DFT results

- Nd2O2S in P-3m1: r²SCAN lattice thermal conductivity in its best direction at 300 K by the Boltzmann equation in r2SCAN 15.62 W/(m K)
- SiAsS in P-1: r2SCAN's bands fitted to HSE06's (with spin-orbit coupling) band gap of the bands used, in HSE06 with spin-orbit coupling 1.93 eV
- Al12V in Im-3: r²SCAN volume 16.4 Å³ per atom
- mullite-type Al4Bi2O9: DD-r2SCANH with spin-orbit coupling calculated band gap 4.95 eV
- CdAg2SiS4 in Pc: r2SCAN+rVV10 volume 21.9 Å³ per atom
- (211)-oriented CdSr surface in Pm-3m: r²SCAN surface energy 0.63 J/m²
- Mg3TeO6 in R-3: r²SCAN (remark: without LO-TO splitting) top optical phonon 778 cm⁻¹
- Ac2O3 in P-3m1: r²SCAN net moment 0.00 μB per atom
- TaTiGdO6 in P312: r2SCAN+U lowest optical vibration at Γ 24 cm⁻¹
- Ti2ScN2 in R-3m, spin-orbit: if heavy: r²SCAN phonon-limited resistivity at 300 K along the best direction in r2SCAN, with any correction for spin-orbit coupling 37.15 μΩ cm, ratio of the highest to the lowest resistivity by direction in r2SCAN, with any correction for spin-orbit coupling 1.09, phonon-limited resistivity at 77 K by Ziman's formula in r2SCAN, with any correction for spin-orbit coupling 2.41 μΩ cm, rise of the phonon-limited resistivity with temperature at 300 K in r2SCAN, with any correction for spin-orbit coupling 0.448 % per K, Drude lifetime of the electrons at 300 K in r2SCAN, with any correction for spin-orbit coupling 12.6 fs, plasma energy in r2SCAN, with any correction for spin-orbit coupling 3.19 eV
- InSbTe in Pnma: r2SCAN+rVV10 bulk modulus 25 GPa
- Cu2Y2Ge3 in Cmcm: r²SCAN bulk modulus 102 GPa
- spinel Fe2ZnO4 in Fd-3m: Boltzmann equation in the hybrid HSE06 share of the lattice thermal conductivity that is tunnelling between modes at 300 K by the Boltzmann equation in HSE06 3.19 %, mean width of the phonons, as a share of their frequency, at 300 K by the Boltzmann equation in HSE06 2.41 %
- BeCdSe2 in Pna21: r²SCAN density 5.22 g/cm³, energy above competing phases 25 meV/atom, cohesive energy 3.31 eV/atom
- α-MgSO4: r2SCAN's harmonic phonons, and in part a learned potential's expansion of a structure that it relaxed and DFT didn't zero-point shift of the gap, with r2SCAN's phonons -846 meV, shift of the gap at 300 K from the static crystal's, with r2SCAN's phonons -1024 meV, change of the gap with temperature near 300 K, with r2SCAN's phonons -1.146 meV/K
- Ga2CaSe4 in Fddd: r2SCANh net moment 0.00 μB per atom